Calculated properties

DFT (r2SCAN) gives orthorhombic GeRuO₄ (space group Cmmm, No. 65) a shear modulus of 132 GPa and a Young's modulus of 340 GPa.